Simulation summary

Compound & Space group & Theory & Result \\
\hline
Hf$_{4}$NbPd$_{3}$ intermetallic & P4/mmm & r2SCAN & unscreened free-carrier plasma energy ħω_p 4.43 eV; minimum unscreened plasma energy over polarizations 3.19 eV; ħω of the lowest plasmon 12.14 eV; Q$_{LSP}$ (−ε′/ε″) at 633 nm 0.85; α$_{s}$ (opaque sample) 34 %; visible light transmittance of a 10 nm film 36 % \\
AuCu3-type NdPt$_{3}$ & - & r2SCAN & unscreened free-carrier plasma energy ħω_p 5.11 eV; ħω of the lowest plasmon 13.02 eV; α$_{s}$ (opaque sample) 46 %; visible light transmittance of a 10 nm film 11 %; average interband contribution to Im(ε) in the 800–2500 nm range 9.9 \\
Pd5Au6Bi & Immm & r2SCAN & unscreened free-carrier plasma energy ħω_p 3.89 eV; Q$_{LSP}$ (−ε′/ε″) at 633 nm 0.55; α$_{s}$ (opaque sample) 33 %; visible light transmittance of a 10 nm film 28 %; hyperbolic bandwidth 0.00 eV; average interband contribution to Im(ε) in the 800–2500 nm range 58 \\
BaPt$_{2}$ZnGa intermetallic & I-4m2 & r2SCAN & unscreened free-carrier plasma energy ħω_p 5.11 eV; minimum unscreened plasma energy over polarizations 4.50 eV; ħω of the lowest plasmon 11.75 eV; Q$_{LSP}$ (−ε′/ε″) at 633 nm 0.40; α$_{s}$ (opaque sample) 40 %; visible light transmittance of a 10 nm film 34 % \\
RhPdCuAl & F-43m & r2SCAN & unscreened free-carrier plasma energy ħω_p 5.21 eV; ħω of the lowest plasmon 17.61 eV; Q$_{LSP}$ (−ε′/ε″) at 633 nm 0.06; α$_{s}$ (opaque sample) 41 %; visible light transmittance of a 10 nm film 24 %; average interband contribution to Im(ε) in the 800–2500 nm range 24 \\
strontium calcium indium nitride SrCa$_{2}$InN & P4/mmm & r²SCAN+rVV10 & unscreened free-carrier plasma energy ħω_p 2.52 eV; ħω of the lowest plasmon 4.88 eV; optical transparency window width ΔE above the plasmon 0.00 eV; α$_{s}$ (opaque sample) 63 %; visible light transmittance of a 10 nm film 56 %; average interband contribution to Im(ε) in the 800–2500 nm range 10 \\
Ca3Pt7Si4 & C2/m & r2SCAN & unscreened free-carrier plasma energy ħω_p 2.94 eV; minimum unscreened plasma energy over polarizations 2.56 eV; ħω of the lowest plasmon 16.84 eV; Q$_{LSP}$ (−ε′/ε″) at 633 nm 0.05; α$_{s}$ (opaque sample) 45 %; visible light transmittance of a 10 nm film 29 % \\
Co$_{3}$Ga intermetallic & I4/mmm & r2SCAN & unscreened free-carrier plasma energy ħω_p 6.37 eV; minimum unscreened plasma energy over polarizations 6.19 eV; ħω of the lowest plasmon 18.12 eV; Q$_{LSP}$ (−ε′/ε″) at 633 nm 0.47; α$_{s}$ (opaque sample) 34 %; visible light transmittance of a 10 nm film 29 % \\
lanthanum ruthenium iridium germanide LaRuIrGe$_{2}$ & I-4m2 & r2SCAN & unscreened free-carrier plasma energy ħω_p 4.12 eV; minimum unscreened plasma energy over polarizations 3.18 eV; ħω of the lowest plasmon 14.76 eV; α$_{s}$ (opaque sample) 51 %; visible light transmittance of a 10 nm film 28 %; hyperbolic bandwidth 0.00 eV \\
Co$_{3}$Al$_{4}$ intermetallic & R-3m & r2SCAN & unscreened free-carrier plasma energy ħω_p 3.24 eV; ħω of the lowest plasmon 18.88 eV; Q$_{LSP}$ (−ε′/ε″) at 633 nm 0.31; α$_{s}$ (opaque sample) 43 %; visible light transmittance of a 10 nm film 36 %; average interband contribution to Im(ε) in the 800–2500 nm range 38 \\
Na15Pb4 & I-43d & r2SCAN & unscreened free-carrier plasma energy ħω_p 1.03 eV; ħω of the lowest plasmon 7.73 eV; Q$_{LSP}$ (−ε′/ε″) at 633 nm 0.22; α$_{s}$ (opaque sample) 48 %; visible light transmittance of a 10 nm film 34 %; average interband contribution to Im(ε) in the 800–2500 nm range 20 \\
palladium gold silicide Pd$_{5}$AuSi & P4/mmm & r2SCAN & unscreened free-carrier plasma energy ħω_p 5.69 eV; minimum unscreened plasma energy over polarizations 4.66 eV; Q$_{LSP}$ (−ε′/ε″) at 633 nm 0.40; α$_{s}$ (opaque sample) 37 %; visible light transmittance of a 10 nm film 29 %; hyperbolic bandwidth 0.00 eV \\
palladium ruthenium telluride PdRuTe$_{4}$ & P2$_{1}$/c & r2SCAN & unscreened free-carrier plasma energy ħω_p 2.88 eV; minimum unscreened plasma energy over polarizations 2.50 eV; ħω of the lowest plasmon 18.74 eV; α$_{s}$ (opaque sample) 50 %; visible light transmittance of a 10 nm film 25 %; hyperbolic bandwidth 0.00 eV \\
V$_{4}$Mo$_{3}$Ru intermetallic & P4/mmm & r2SCAN & unscreened free-carrier plasma energy ħω_p 6.21 eV; ħω of the lowest plasmon 11.07 eV; Q$_{LSP}$ (−ε′/ε″) at 633 nm 0.01; α$_{s}$ (opaque sample) 34 %; visible light transmittance of a 10 nm film 14 %; hyperbolic bandwidth 0.00 eV \\
niobium nickel silicide Nb$_{9}$Ni$_{4}$Si & I4/mcm & r2SCAN & unscreened free-carrier plasma energy ħω_p 2.19 eV; minimum unscreened plasma energy over polarizations 1.72 eV; ħω of the lowest plasmon 19.23 eV; Q$_{LSP}$ (−ε′/ε″) at 633 nm 0.17; α$_{s}$ (opaque sample) 33 %; visible light transmittance of a 10 nm film 15 % \\
NbVNi intermetallic & Amm2 & r2SCAN & unscreened free-carrier plasma energy ħω_p 2.08 eV; minimum unscreened plasma energy over polarizations 1.91 eV; ħω of the lowest plasmon 10.04 eV; Q$_{LSP}$ (−ε′/ε″) at 633 nm 0.10; α$_{s}$ (opaque sample) 35 %; visible light transmittance of a 10 nm film 15 % \\
Au3Zn4 & Immm & r2SCAN & unscreened free-carrier plasma energy ħω_p 8.18 eV; minimum unscreened plasma energy over polarizations 7.02 eV; Q$_{LSP}$ (−ε′/ε″) at 633 nm 1.8; α$_{s}$ (opaque sample) 19 %; visible light transmittance of a 10 nm film 29 %; hyperbolic bandwidth 0.00 eV \\
La$_{2}$AuZn$_{2}$ intermetallic & C2/m & r2SCAN & unscreened free-carrier plasma energy ħω_p 2.53 eV; minimum unscreened plasma energy over polarizations 2.19 eV; ħω of the lowest plasmon 12.15 eV; Q$_{LSP}$ (−ε′/ε″) at 633 nm 0.56; α$_{s}$ (opaque sample) 36 %; visible light transmittance of a 10 nm film 31 % \\
titanium zinc indium oxide Ti$_{4}$ZnInO$_{2}$ & P-6m2 & r2SCAN & unscreened free-carrier plasma energy ħω_p 2.80 eV; minimum unscreened plasma energy over polarizations 2.70 eV; ħω of the lowest plasmon 14.30 eV; Q$_{LSP}$ (−ε′/ε″) at 633 nm 0.07; α$_{s}$ (opaque sample) 41 %; visible light transmittance of a 10 nm film 23 % \\
TiMo$_{2}$ intermetallic & Fmmm & r2SCAN & unscreened free-carrier plasma energy ħω_p 7.01 eV; minimum unscreened plasma energy over polarizations 6.26 eV; ħω of the lowest plasmon 10.84 eV; Q$_{LSP}$ (−ε′/ε″) at 633 nm 0.15; α$_{s}$ (opaque sample) 34 %; visible light transmittance of a 10 nm film 16 % \\
LaAu2Al5 & Immm & r2SCAN & unscreened free-carrier plasma energy ħω_p 4.12 eV; minimum unscreened plasma energy over polarizations 3.70 eV; ħω of the lowest plasmon 14.23 eV; α$_{s}$ (opaque sample) 39 %; visible light transmittance of a 10 nm film 13 %; hyperbolic bandwidth 0.00 eV \\
strontium palladium gallium arsenide SrPd$_{2}$GaAs & P4/nmm & r2SCAN & unscreened free-carrier plasma energy ħω_p 4.77 eV; minimum unscreened plasma energy over polarizations 4.21 eV; ħω of the lowest plasmon 13.61 eV; Q$_{LSP}$ (−ε′/ε″) at 633 nm 1.1; α$_{s}$ (opaque sample) 36 %; visible light transmittance of a 10 nm film 51 % \\
Mg$_{4}$CuAu$_{2}$ intermetallic & R-3m & r2SCAN & unscreened free-carrier plasma energy ħω_p 6.06 eV; minimum unscreened plasma energy over polarizations 5.05 eV; ħω of the lowest plasmon 9.60 eV; Q$_{LSP}$ (−ε′/ε″) at 633 nm 1.1; α$_{s}$ (opaque sample) 24 %; visible light transmittance of a 10 nm film 29 % \\
yttrium ruthenium iridium germanide Y$_{2}$RuIrGe$_{2}$ & Pmc2$_{1}$ & r2SCAN & unscreened free-carrier plasma energy ħω_p 2.30 eV; minimum unscreened plasma energy over polarizations 1.56 eV; ħω of the lowest plasmon 17.00 eV; α$_{s}$ (opaque sample) 51 %; visible light transmittance of a 10 nm film 28 %; hyperbolic bandwidth 0.00 eV \\
CaNiAl & Pbcm & r2SCAN & unscreened free-carrier plasma energy ħω_p 3.47 eV; minimum unscreened plasma energy over polarizations 2.21 eV; ħω of the lowest plasmon 12.64 eV; Q$_{LSP}$ (−ε′/ε″) at 633 nm 0.30; α$_{s}$ (opaque sample) 41 %; visible light transmittance of a 10 nm film 30 % \\
BaAu$_{2}$Al$_{2}$ intermetallic & I4/mmm & r2SCAN & unscreened free-carrier plasma energy ħω_p 5.22 eV; minimum unscreened plasma energy over polarizations 3.59 eV; ħω of the lowest plasmon 8.57 eV; Q$_{LSP}$ (−ε′/ε″) at 633 nm 0.20; α$_{s}$ (opaque sample) 38 %; visible light transmittance of a 10 nm film 22 % \\
Y$_{2}$PtAu$_{3}$Al$_{4}$ intermetallic & P-4m2 & r2SCAN & unscreened free-carrier plasma energy ħω_p 5.21 eV; minimum unscreened plasma energy over polarizations 3.95 eV; ħω of the lowest plasmon 12.54 eV; Q$_{LSP}$ (−ε′/ε″) at 633 nm 0.53; α$_{s}$ (opaque sample) 36 %; visible light transmittance of a 10 nm film 40 % \\
ScTi3Ga3 & P63/m & r2SCAN & unscreened free-carrier plasma energy ħω_p 1.91 eV; minimum unscreened plasma energy over polarizations 1.36 eV; ħω of the lowest plasmon 15.13 eV; α$_{s}$ (opaque sample) 44 %; visible light transmittance of a 10 nm film 20 %; hyperbolic bandwidth 0.00 eV \\
lanthanum actinium copper sulfide LaAcCuS$_{4}$ & P2$_{1}$/m & r2SCAN & unscreened free-carrier plasma energy ħω_p 2.86 eV; minimum unscreened plasma energy over polarizations 0.07 eV; threshold photon energy ħω_ib for interband absorption 1.12 eV; α$_{s}$ (opaque sample) 69 %; visible light transmittance of a 10 nm film 75 %; hyperbolic bandwidth 1.28 eV \\
La$_{4}$NiIn intermetallic & C2/c & r2SCAN & unscreened free-carrier plasma energy ħω_p 2.16 eV; minimum unscreened plasma energy over polarizations 2.05 eV; ħω of the lowest plasmon 11.22 eV; Q$_{LSP}$ (−ε′/ε″) at 633 nm 0.38; α$_{s}$ (opaque sample) 36 %; visible light transmittance of a 10 nm film 25 % \\
Ca$_{2}$LaZn$_{4}$ intermetallic & Immm & r2SCAN & unscreened free-carrier plasma energy ħω_p 3.64 eV; minimum unscreened plasma energy over polarizations 2.61 eV; ħω of the lowest plasmon 11.48 eV; Q$_{LSP}$ (−ε′/ε″) at 633 nm 1.2; α$_{s}$ (opaque sample) 30 %; visible light transmittance of a 10 nm film 40 % \\
Sc$_{3}$CuAu$_{2}$ intermetallic & P4/mmm & r2SCAN & unscreened free-carrier plasma energy ħω_p 5.24 eV; minimum unscreened plasma energy over polarizations 4.58 eV; ħω of the lowest plasmon 12.25 eV; Q$_{LSP}$ (−ε′/ε″) at 633 nm 0.53; α$_{s}$ (opaque sample) 40 %; visible light transmittance of a 10 nm film 59 % \\